DFT results

cubic SrHF (strontium hydride fluoride) [No. 216] / optB86b-vdW / formation energy per atom -2.4 eV/atom
orthorhombic LiDyTi2O6 [No. 31] / r2SCAN / ε∞ 5.26 / minimum optical phonon frequency at q = 0 95 cm-1 / wavenumber of the highest vibrational mode at the Brillouin zone center with TO–LO splitting 865 cm-1 / mean infrared-active phonon frequency 179 cm-1
Nb2GaC MAX phase [P63/mmc] / r2SCAN / flat-surface solar absorptance 47 % / plasmonic quality factor −ε1/ε2 at 532 nm 0.00 / reflectivity R(λ = 532 nm) 49 % / daylight transmittance at a film thickness of 10 nm 23 % / polarization-dependent reflectance difference (532 nm) 5 points
monoclinic Li6Nd8Ti16O47 [No. 6] / r2SCAN (remark: 4f moments left out) / magnetization M 0.0 Bohr magnetons per atom